According to rev-vdW-DF2//r²SCAN+rVV10, the reaction BH2* → BH* + H* (decomposition of an adsorbed fragment; the group's H moves to a surface Si atom that is three or more bonds from its site, and its B atom bonds to a surface Si atom that is two bonds from its site) at the two atoms of one dimer (Si-BH2 and Si-H) on otherwise clean Si(001)-2×1, strained by +1.5% in its plane (2.44 nm² cell) (remark: not checked against measurements; a bare dimer is flat rather than buckled in some state; on this stretched face a flat dimer may be lower; the surface rearranged as it relaxed) has a ΔEr to the product at the lowest-energy site found of -0.71 eV.
According to r²SCAN+rVV10//rev-vdW-DF2, N(CH3)2 loss from MoO(N(CH3)2)* to give MoO* + N(CH3)2* on molybdenum (111) (remark: this method puts whole depositions too far uphill) has a reaction energy with each species adsorbed separately of 0.29 eV.
According to r²SCAN+rVV10//rev-vdW-DF2, the reaction Al(CH3)Cl* → AlCl* + CH3* on Co(0001) (remark: this method puts whole depositions too far uphill) has a reaction energy with each species adsorbed separately of -0.25 eV.
According to optB88-vdW//rev-vdW-DF2, the reaction Al(CH3CH(CH2)CH3)2Cl* → Al(CH3CH(CH2)CH3)Cl* + CH3CH(CH2)CH3* on Al-terminated Al3Ti(110) (remark: this method puts whole depositions too far uphill) has a reaction energy with each species adsorbed separately of -0.17 eV.
At the r²SCAN+rVV10 level, the reaction RuO4 → RuO3* + O* at a full inhibitor layer of butylamine (bound by BuNH2 → C4H10N* + ½ H2; 6.1 per nm²) on clean Cu(111) surface (1.48 nm² of surface per supercell) (remark: not checked against measurements) shows a reaction energy to the adsorbed products, relative to the separated reactants of -1.97 eV.
At the optB88-vdW//r²SCAN+rVV10 level, the reaction Al(iBu)3 → AlC4H9* + C4H9* + C4H9* (in which further bonds part too; Al(iBu)3 = triisobutylaluminium) on bare Ru(0001) (1.57 nm² cell) (remark: not checked against measurements; other bonds change too) shows an energy of the adsorbed products relative to the separated reactants, with surface annealing of -3.23 eV.
At the rev-vdW-DF2//r²SCAN+rVV10 level, the reaction [C5H7O2]* + MoCl5 → Cl* + [C5H7O2]MoCl4* at a full inhibitor layer of acetylacetone (enol) (bound by Hacac + OH* → C5H7O2* + H2O; 3.6 per nm²), less one molecule per cell, on amorphous Al2O3 film surface with an areal OH density of 7.2/nm² (1.11 nm² of surface per supercell) (remark: not checked against measurements; one patch of a glass that a learned potential made; the slab has a lower form) shows a reaction energy to the adsorbed products, relative to the separated reactants of 0.07 eV.
According to RPBE//rev-vdW-DF2, the surface reaction Ta(CH3O)3N* → Ta(CH3O)2N* + CH3O* on the N termination of ε-phase TaN(10-11) (remark: this method puts whole depositions too far uphill) has a reaction energy with each species adsorbed separately of -0.70 eV.
At the r²SCAN+rVV10//rev-vdW-DF2 level, the reaction (Cp)* → CHCHCHCHCH* on Si-terminated CoSi2(111) (remark: not checked against measurements) shows a reaction energy with each species adsorbed separately of -0.16 eV.
At the r²SCAN+rVV10//rev-vdW-DF2 level, the reaction TiI4* + SiH3* → TiI3* + SiH3I* on Si-terminated C49-TiSi2(021) (axes a < c < b) (remark: this method puts whole depositions too far uphill; the surface itself rearranges) shows a reaction energy with each species adsorbed separately of 1.15 eV.
At the rev-vdW-DF2//r²SCAN+rVV10 level, the etch step ClF3(g) → Cl (on 1 Al) + 2 F (each on 1 Al) + F (on 2 Al) (ClF3 breaking its Cl-F bond) on clean Al(111) surface (periodic surface cell, 1.10 nm² in area) (remark: not checked against measurements) shows a reaction energy ΔEr from the isolated reactants to the product of -11.75 eV.
According to r²SCAN on r²SCAN+rVV10 geometries, the reaction Si-O + HCl → Si-Cl + H-O of one molecule with one Si-O bond in p-OSG (SiCOH) with 2 CH3 per 3 Si (cell composition Si27C18O45H54) (one site picked for a low-lying TS, d(Si–O) = 1.63 Å, ∠Si–O–Si = 144°, attacked Si bound to 3 O + 1 C, leaving O to 2 Si) (remark: the same calculation in r2SCAN+rVV10 missed its lab check on reaction energies; the glass is a bond-switching model) has a net reaction energy E_rxn (reference: molecule in vacuum and empty glass matrix, negative values favorable) of 0.06 eV.
At the r²SCAN+rVV10 level, the reaction MoCl4* + H2 → MoHCl3* + HCl on amorphous SiO2 with 4.1 OH/nm², functionalized by O-H* + MoCl5 → O-MoCl4* + HCl (1.45 nm² of surface per supercell) (remark: not checked against measurements; one patch of a glass that a learned potential made; the precursor's own reaction is doubtful; the slab has a lower form) shows a ΔE, separated reactants → separated products of 1.03 eV.
At the ωB97M-V//r²SCAN+rVV10 level, the reaction aniline → aniline* (which only swaps a proton with the surface) on amorphous HfO2 with 6.7 OH per nm² (1.19 nm² cell) (remark: not checked against measurements; one patch of a glass that a learned potential made; other bonds change too; the step only swaps a proton, and leaves the molecule whole) shows a reaction energy to the adsorbed products, relative to the separated reactants of -1.47 eV.
At the optB88-vdW//rev-vdW-DF2 level, the reaction SiH2N(CH3)2* → SiHN(CH3)2* + H* on Sc/Si-terminated ScSi(010) (axes c < a < b) (remark: not checked against measurements; the program warned about an electronic state) shows a reaction energy with each species adsorbed separately of -0.15 eV.
At the rev-vdW-DF2//r²SCAN+rVV10 level, the reaction SiH2Cl* → SiH2* + Cl* (decomposition of an adsorbed fragment; the group's Cl moves to a surface Si atom that is three or more bonds from its site, and its Si atom bonds to a surface Si atom that is two bonds from its site) at the two atoms of one dimer (Si-SiH2Cl and Si-Cl) on otherwise clean Si(001)-2×1 with one P atom in the nearest like top site not bonded to the site (slab model with a 2.36 nm² lateral cell) (remark: not checked against measurements; a state with two lone dangling bonds may have a lower, spin-polarized form; its electronic state is in doubt) shows a ΔrE of -0.41 eV.
According to rev-vdW-DF2//r²SCAN+rVV10, the reaction pyridine → C5H4N* + H* (by C-H scission) on a-MoO3 with 4.1 OH/nm² (Mo native oxide model) (1.46 nm² of surface per supercell) (remark: not checked against measurements; one patch of a glass that a learned potential made) has a reaction energy to the adsorbed products, relative to the separated reactants of -0.75 eV.
According to rev-vdW-DF2, the reaction COH* → CO* + H* on Al/Ir-terminated IrAl(110) (remark: not checked against measurements) has a reaction energy with each species adsorbed separately of -1.50 eV.
According to RPBE//rev-vdW-DF2, C2* → 2 C* on the Rh(111) surface (remark: not checked against measurements) has a reaction energy with each species adsorbed separately of -0.64 eV.
According to HSE06-D3(BJ)//r²SCAN+rVV10, the reaction [C2H3O2]* + Ru(tmm)(CO)3 → [C2H3O2]Ru(tmm)(CO)2* + CO (Ru(tmm)(CO)3 = tricarbonyl(trimethylenemethane)ruthenium) at a full inhibitor layer of acetic acid (bound by AcOH + OH* → C2H3O2* + H2O; 4.5 per nm²), less one molecule per cell, on hydroxylated monoclinic ZrO2(-111), with 4.5 bridging OH per nm² (1.33 nm² cell) (remark: not checked against measurements) has a reaction energy to the adsorbed products, relative to the separated reactants of 0.31 eV and a ΔE, separated reactants → separated products of 0.89 eV.
According to r²SCAN+rVV10, the reaction F* + aniline → NHPh* + HF on a-Si3N4 (F: 4.3 nm⁻², NH: 4.3 nm⁻²) (1.16 nm² of surface per supercell) (remark: not checked against measurements; its edge-sharing tetrahedra may be unusually reactive; one patch of a glass that a learned potential made; the slab has a lower form) has a reaction energy to the adsorbed products, relative to the separated reactants of 0.53 eV, a ΔE, separated reactants → separated products of 0.81 eV and a desorption energy E_des of the gas-phase product of 0.27 eV.
At the optB88-vdW//rev-vdW-DF2 level, the decomposition of chemisorbed or physisorbed Ti(CH3)(NH2)Cl3 to surface-bound Ti(CH3)(NH)Cl3 and H on N/Ti-terminated TiN(100) (remark: this method puts whole depositions too far uphill) shows a reaction energy with each species adsorbed separately of 0.82 eV.
At the RPBE//rev-vdW-DF2 level, the reaction SiCl3I* → SiCl2I* + Cl* on Si-terminated HfSi(210) (axes b < c < a) (remark: not checked against measurements; an adsorbate has partly split) shows a reaction energy with each species adsorbed separately of -1.14 eV.
At the HSE06-D3(BJ)//r²SCAN+rVV10 level, the reaction SiH2* → SiH* + H* (decomposition of an adsorbed fragment; the group's H moves to a surface Si atom that is two bonds from its site) bridging the two atoms of one dimer (Si and Si) on otherwise clean Si(001)-2×1, with one C atom in the nearest like top site that isn't bonded to the site (2.36 nm² cell) (remark: not checked against measurements) shows a ΔEr to the product at the lowest-energy site found of -0.38 eV.